When KLaTi2O6 (Fm-3m) is calculated with BLYP, the cell volume per atom is 12.5 A^3/atom.
We ran MACE-MPA-0 (machine-learned potential) on Nb5Ge3 (I4/mcm) (-2% biaxial strain in the (001) plane) and found that its strain energy per atom is 15.94 meV per atom and its average of the two in-plane principal stresses (tension taken as positive) is -7.818 GPa.
We ran LDA on Rb2NaBiCl6 (P4/mmm) (+2% biaxial strain in (001), no Poisson relaxation) and found that its strain energy per atom is 5.505 meV per atom and its average of the two in-plane principal stresses (tension taken as positive) is 1.375 GPa.
We ran CHGNet 0.3.0+D3(BJ) (machine-learned potential) on wurtzite AlSb (P63mc) (+1.5% biaxial strain in the (0001) plane) and found that its strain energy per atom is 2.326 meV per atom and its average of the two in-plane principal stresses (tension taken as positive) is 0.896 GPa.
We ran vdW-DF on silver bismuth tetraiodide (Imma) ([100]–[001] shear strain: +4.5%) (remark: doubtful) and found that its hole eff. mass (directional harmonic avg.) is 1.316 m0.
When NaCl-type thallium bromide (uniaxial strain ε = -1.2% along [001]) is calculated with PBEsol, the computed band-gap energy is 1.80 eV. Experimentally, unstrained TlBr (Pm-3m) has a band gap of 2.7 eV.
We ran GLLB-SC on InAl2P3 (P3m1) (2 GPa) and found that its computed band-gap energy is 2.28 eV.
We ran rev-vdW-DF2 on tin sesquioxide (Cmcm) and found that its computed band-gap energy is 1.55 eV.